{"compound": "Sr2SnO4", "space_group": "Cmce", "system": "In substituting for Sn, 1 in 4", "method": "DFT-r2SCAN", "total magnetization of the cell [μB]": 1, "maximum local spin moment [μB]": 0.224}
{"compound": "BaPdAs", "space_group": "P-6m2", "system": "(11-20) surface, 4.3 Å film", "method": "DFT-PBEsol", "vacuum work function [eV]": 3.53}
{"compound": "NbMo4 intermetallic", "space_group": "I4/m", "system": "(110) slab, film 15.0 angstroms in thickness", "method": "DFT-HSE06", "DOS within ~0.2 eV of EF [states/eV per atom]": 0.467}
{"compound": "ordered CaSe0.25Te0.75", "space_group": "Cmmm", "system": "iodine on the selenium site (I_{Se}), 1 out of 4", "method": "DFT-PBEsol", "computed largest eigenvalue gap in the neighborhood of the Fermi level [eV]": 1.436, "computed E_LUMO − E_HOMO [eV]": 0.000}
{"compound": "VW2 intermetallic", "space_group": "I4/mmm", "system": "(001) slab, film 9.2 angstroms in thickness", "method": "DFT-PBEsol", "vacuum work function [eV]": 4.38}
{"compound": "HfZn2O4", "space_group": "Imma", "system": "boron substitutional on zinc (4-fold site), 1-in-8 replacement", "method": "DFT-PBEsol", "computed largest eigenvalue gap in the neighborhood of the Fermi level [eV]": 1.466, "computed E_LUMO − E_HOMO [eV]": 0.000}
{"compound": "Ti3Rh2Au intermetallic", "space_group": "P4/mmm", "system": "manganese on the titanium site (Mn_{Ti}) (next to 8 Rh and 4 Ti), 1 out of 12", "method": "DFT-r2SCAN", "cell length a [Å]": 2.942, "unit-cell edge length c [Å]": 10.71, "mean dopant–neighbour distance over the 12 closest atoms [Å]": 2.742, "per-atom volume change ΔV/V0 [%]": -0.553}
{"compound": "HfZrMoSi2", "space_group": "Cmmm", "method": "PET-MAD-S 1.6 (machine-learned potential)", "transverse elastic wave velocity in the polycrystal [km s⁻¹]": 3.765, "ΘD (elastic) [K]": 483.5}